First-principles data

* neodymium yttrium oxide NdYO3 (Pnma): r2SCAN atomic volume 14.9 A^3/atom
* intermetallic Fe2Co3 (I4/mmm): r2SCAN shear modulus G 121 GPa, E-modulus 303 GPa
* TiAgIn (F-43m), (210) surface: r2SCAN work function Φ 4.10 eV
* calcium thorium niobium oxide CaThNb2O8 (C2): r2SCAN atomic volume 13.0 A^3/atom